Computed values

At the DFT-PBEsol level, HgZnSeTe [No. 160] (remark: without LO-TO splitting) shows a top zone-centre optical mode of 206 cm^-1.
At the DFT-PBEsol level, Cd3Se2Te [No. 36] (uniaxial [100] strain of -2.4%) (remark: without LO-TO splitting) shows a top zone-centre optical mode of 189 cm^-1.
According to DFT-PBE, KMgAs [No. 129] (biaxially strained by -3% in the (100) plane) (remark: without LO-TO splitting) has a top zone-centre optical mode of 298 cm^-1.
According to PBEsol+D3, CdHgSTe [P3m1] (-0.5% uniaxial strain along [0001]) (remark: without LO-TO splitting) has a top zone-centre optical mode of 278 cm^-1.
At the DFT-PBE level, Fe3CoNi8 [P2/m] (remark: without LO-TO splitting) shows a top zone-centre optical mode of 275 cm^-1.
At the SevenNet-l3i5 (machine-learned potential) level, CuZnAlAs2 [No. 47] (remark: without LO-TO splitting) shows a top zone-centre optical mode of 260 cm^-1.
According to PET-OMat-S (machine-learned potential), CuNi3Sn2Bi [Cm] (remark: without LO-TO splitting) has a top zone-centre optical mode of 227 cm^-1.
At the rigid-ion Morse (force field) level, Sc2SnSiO7 [No. 8] (remark: doubtful: it relaxed to a cell whose proportions differ from the given one's by over 8%; without LO-TO splitting) shows a top zone-centre optical mode of 953 cm^-1.